First-principles data

Sr7LaPt2 [R-3m] / r2SCAN / width of the hyperbolic range of photon energy 0.00 eV / chroma C* 20 / lightness L* 77 / redness a* -4 / yellowness b* 20 / least plasma energy over polarisations 1.41 eV
AlPdSi [F-43m] / r2SCAN / width of the hyperbolic range of photon energy 0.00 eV / chroma C* 32 / lightness L* 58 / redness a* 31 / yellowness b* -11 / least plasma energy over polarisations 7.45 eV
D022 Al3Hf / r2SCAN / width of the hyperbolic range of photon energy 0.00 eV / chroma C* 5 / lightness L* 78 / redness a* -3 / yellowness b* -4 / least plasma energy over polarisations 4.74 eV
ordered Mg2.5Zn0.5Ga [I4/mcm] / r2SCAN / width of the hyperbolic range of photon energy 0.00 eV / chroma C* 2 / lightness L* 94 / redness a* 1 / yellowness b* 2 / least plasma energy over polarisations 5.68 eV
Sc2Y2BaLi2Te6 [R-3m] / r2SCAN / width of the hyperbolic range of photon energy 0.43 eV / chroma C* 20 / lightness L* 40 / redness a* 13 / yellowness b* -15 / least plasma energy over polarisations 0.59 eV
Cs2Hg15Cd2 [R-3m] / r2SCAN / width of the hyperbolic range of photon energy 0.00 eV / chroma C* 1 / lightness L* 82 / redness a* 0.00 / yellowness b* -1 / least plasma energy over polarisations 2.20 eV
Te2Se [C2/m] / r2SCAN+rVV10 / width of the hyperbolic range of photon energy 0.91 eV / chroma C* 0.0 / lightness L* 96 / redness a* 0.00 / yellowness b* 0.0 / least plasma energy over polarisations 1.69 eV
Mg5In2Ga [I4/mcm] / r2SCAN / width of the hyperbolic range of photon energy 0.00 eV / chroma C* 1 / lightness L* 93 / redness a* 0.00 / yellowness b* 1 / least plasma energy over polarisations 5.46 eV
K2HfTe2Cl [P-3m1] / r2SCAN+rVV10 / width of the hyperbolic range of photon energy 0.77 eV / chroma C* 11 / lightness L* 53 / redness a* 7 / yellowness b* 9 / least plasma energy over polarisations 0.14 eV
Mg4TlPb3 [Im-3m] / r2SCAN / width of the hyperbolic range of photon energy 0.00 eV / chroma C* 22 / lightness L* 87 / redness a* 22 / yellowness b* 6 / least plasma energy over polarisations 7.64 eV
SnCuMg [P-6m2] / r2SCAN / width of the hyperbolic range of photon energy 0.03 eV / chroma C* 1 / lightness L* 84 / redness a* -1 / yellowness b* 0.0 / least plasma energy over polarisations 3.78 eV
Pr2ZnSn4 [Pnma] / r2SCAN / width of the hyperbolic range of photon energy 0.00 eV / chroma C* 2 / lightness L* 80 / redness a* 1 / yellowness b* 1 / least plasma energy over polarisations 2.38 eV
Tc2Zr13 [I4/m] / r2SCAN / width of the hyperbolic range of photon energy 0.00 eV / chroma C* 1 / lightness L* 78 / redness a* 1 / yellowness b* 0.0 / least plasma energy over polarisations 2.29 eV
Nb2ON2F [P-1] / r2SCAN / width of the hyperbolic range of photon energy 0.14 eV / chroma C* 9 / lightness L* 49 / redness a* 3 / yellowness b* -8 / least plasma energy over polarisations 1.34 eV
Nd3SrTe4 [P63mc] / r2SCAN / width of the hyperbolic range of photon energy 0.08 eV / chroma C* 20 / lightness L* 46 / redness a* 19 / yellowness b* -1 / least plasma energy over polarisations 1.73 eV
Pd2PtHgIn2 [Pmc21] / r2SCAN / width of the hyperbolic range of photon energy 0.00 eV / chroma C* 9 / lightness L* 72 / redness a* 8 / yellowness b* 3 / least plasma energy over polarisations 6.14 eV
Sc8N7 [Fm-3m] / r2SCAN / width of the hyperbolic range of photon energy 0.00 eV / chroma C* 11 / lightness L* 55 / redness a* -9 / yellowness b* -5 / least plasma energy over polarisations 2.86 eV
Pt3NiSi4 [P21/m] / r2SCAN / width of the hyperbolic range of photon energy 0.00 eV / chroma C* 2 / lightness L* 72 / redness a* -1 / yellowness b* -2 / least plasma energy over polarisations 3.70 eV
Ir2RhNi2 [C2/m] / r2SCAN+rVV10 / width of the hyperbolic range of photon energy 0.00 eV / chroma C* 2 / lightness L* 90 / redness a* -1 / yellowness b* 2 / least plasma energy over polarisations 4.16 eV
MnTe2 [P-3m1] / r2SCAN / width of the hyperbolic range of photon energy 0.00 eV / chroma C* 6 / lightness L* 74 / redness a* 4 / yellowness b* 5 / least plasma energy over polarisations 3.85 eV
HoIn [Pm-3m] / r2SCAN / width of the hyperbolic range of photon energy 0.00 eV / chroma C* 2 / lightness L* 82 / redness a* 1 / yellowness b* -2 / least plasma energy over polarisations 4.14 eV
Y5LaCa2Te8 [R-3m] / r2SCAN+rVV10 / width of the hyperbolic range of photon energy 0.00 eV / chroma C* 16 / lightness L* 44 / redness a* 14 / yellowness b* -7 / least plasma energy over polarisations 2.33 eV
W4Ti3Si4N13 [P-3m1] / r2SCAN / width of the hyperbolic range of photon energy 0.09 eV / chroma C* 7 / lightness L* 61 / redness a* 5 / yellowness b* -5 / least plasma energy over polarisations 0.00 eV
AlTi4Si2N8 [P63mc] / r2SCAN / width of the hyperbolic range of photon energy 0.55 eV / chroma C* 26 / lightness L* 38 / redness a* 21 / yellowness b* -17 / least plasma energy over polarisations 0.04 eV
Hf4C3Cl2 [P-3m1] / r2SCAN / width of the hyperbolic range of photon energy 0.33 eV / chroma C* 13 / lightness L* 59 / redness a* 0.00 / yellowness b* 13 / least plasma energy over polarisations 0.43 eV
Ta2MnSi4N9 [P3m1] / r2SCAN / width of the hyperbolic range of photon energy 0.00 eV / chroma C* 8 / lightness L* 53 / redness a* -4 / yellowness b* -8 / least plasma energy over polarisations 0.03 eV
Sc3AsSeS [P3m1] / r2SCAN+rVV10 / width of the hyperbolic range of photon energy 0.00 eV / chroma C* 10 / lightness L* 55 / redness a* -6 / yellowness b* -9 / least plasma energy over polarisations 3.42 eV
YCaP2 [R-3m] / r2SCAN / width of the hyperbolic range of photon energy 0.00 eV / chroma C* 13 / lightness L* 60 / redness a* 8 / yellowness b* 10 / least plasma energy over polarisations 2.74 eV
HfCaH4 [I41/amd] / r2SCAN / width of the hyperbolic range of photon energy 0.00 eV / chroma C* 18 / lightness L* 53 / redness a* 18 / yellowness b* -1 / least plasma energy over polarisations 3.00 eV
NiSc [Pm-3m] / r2SCAN+rVV10 / width of the hyperbolic range of photon energy 0.00 eV / chroma C* 8 / lightness L* 64 / redness a* 7 / yellowness b* -3 / least plasma energy over polarisations 6.63 eV
hexagonal Sb2Te / r2SCAN+D4 / width of the hyperbolic range of photon energy 0.00 eV / chroma C* 4 / lightness L* 87 / redness a* 1 / yellowness b* -4 / share of sunlight that a flat surface absorbs 33 %
SnSF [P213] / r2SCAN / width of the hyperbolic range of photon energy 0.00 eV / chroma C* 16 / lightness L* 52 / redness a* -1 / yellowness b* -16 / least plasma energy over polarisations 1.15 eV